| Compound | System | Method | Remark | r(Al-C) [Å] | Bond length between adsorbate Al and surface N [Å] | Bond length between adsorbate Al and surface Ga [Å] | Δz above the uppermost heavy atom of the adsorbate-free surface [Å] |
|---|---|---|---|---|---|---|---|
| pristine GaN(10$\bar{1}$0) | Al atom (in CH3Al; bonded to C, and to 2 N and Ga of the surface) of reacted AlMe3 (split into CH3Al (on Ga and N) and 2 × CH3 (on Ga)), surface concentration Γ = 1.01 nm⁻² | r²SCAN+rVV10 | other products may be lower | 1.93 | 1.88 | 2.46 | 1.3 |